DFT results

ordered Ba0.5Ca0.5AuAs0.5P0.5 (C2/m, monoclinic); PET-OMAD-S (machine-learned potential); ΔE_f -0.91 eV atom⁻¹
GaZr6Ge (P-6m2, hexagonal); LAK (remark: doubtful: it includes the strain energy of another functional's geometry); ΔE_f -0.29 eV atom⁻¹